When wurtz-kesterite Cu2ZnSiS4 is calculated with r2SCAN+rVV10, the ΔHf is -0.69 eV/atom.
When ScTe4 in P4/mcc, tetragonal is calculated with r2SCAN+rVV10, the ΔHf is -0.65 eV/atom.
We ran r²SCAN on kagome-staircase Ni3V2O8 and found that its ΔHf is -1.97 eV/atom.
When ScNbRu2 in Fm-3m, cubic is calculated with r2SCAN+rVV10, the ΔHf is -0.59 eV/atom.
We ran r²SCAN on LaPr7Nb8O32 in C2, monoclinic and found that its ΔHf is -3.40 eV/atom.
When Cu4CdSi2S7 in Cc, monoclinic is calculated with r²SCAN, the ΔHf is -0.59 eV/atom.
We ran r2SCAN+rVV10 on Ba2GeP2 in P2_1/c, monoclinic and found that its ΔHf is -1.07 eV/atom.
When Ca2Si5N8 in Cc, monoclinic is calculated with r2SCAN+rVV10, the ΔHf is -1.47 eV/atom.